PtCoW2 (I4/mmm)
functional: EAM (force field)
Voigt–Reuss–Hill shear modulus: 32.78 GPa
Young's modulus E in the Hill approximation: 93.27 GPa
second-order elastic constant C11: 214.5 GPa
second-order elastic constant C12: 211.3 GPa
second-order elastic constant C13: 180.4 GPa
second-order elastic constant C33: 239.9 GPa

In2Al5GaP6Sb2 (Cm)
functional: PET-OMAD-S (machine-learned potential)
Voigt–Reuss–Hill shear modulus: 30.01 GPa
Young's modulus E in the Hill approximation: 78.44 GPa
maximum phonon frequency at Γ (simulation cell): 424.2 cm^-1
formation energy referenced to the P3m1 phases of InGa3P3Sb and InAl3P3Sb: 5.074 meV atom⁻¹
ν_H: 0.307
estimated Vickers hardness (empirical correlation): 4.532 GPa

Sn4Pt3 (C2/m)
functional: PET-OMat-S (machine-learned potential)
Voigt–Reuss–Hill shear modulus: 29.04 GPa
Young's modulus E in the Hill approximation: 79.09 GPa
ν_H: 0.362
polycrystalline longitudinal sound velocity: 3.384 km/s
polycrystalline transverse sound velocity: 1.575 km/s
Debye temperature from elastic constants: 190.0 K

Zn5Au2Ca (Immm)
functional: SevenNet-l3i5 (machine-learned potential)
Voigt–Reuss–Hill shear modulus: 14.93 GPa
Young's modulus E in the Hill approximation: 41.84 GPa
ν_H: 0.401
polycrystalline longitudinal sound velocity: 3.285 km/s
polycrystalline transverse sound velocity: 1.336 km/s
Debye temperature from elastic constants: 169.1 K